[r2SCAN] samarium disilicate (Sm2Si2O7) in P2_1/c: crystal density = 5.89 g/cm^3, energy relative to competing phases = -24 meV/atom; vs experimental value: density 5.2 g/cm³ (monoclinic)
[r2SCAN] Y3HfN4 in Cmmm: crystal density = 7.60 g/cm^3, energy relative to competing phases = 10 meV/atom, cohesive energy = 6.70 eV atom⁻¹, DOS(E_F) = 0.14 per eV per atom
[r2SCAN] Hf3SiO8 in C2: crystal density = 9.05 g/cm^3, cohesive energy = 7.44 eV atom⁻¹
[r2SCAN] BaZr2O5 in Cmcm: crystal density = 5.44 g/cm^3, energy relative to competing phases = 85 meV/atom, cohesive energy = 7.02 eV atom⁻¹